{"compound": "ordered Cd0.2Hg0.8Se", "space_group": "I-4m2", "method": "PW91", "remark": "doubtful: it includes the strain energy of another functional's geometry", "formation energy [eV per atom]": -0.28}
{"compound": "Ca3Hf3Ge2C2", "space_group": "P-4m2", "method": "WC", "remark": "doubtful: it includes the strain energy of another functional's geometry", "formation energy [eV per atom]": -0.29}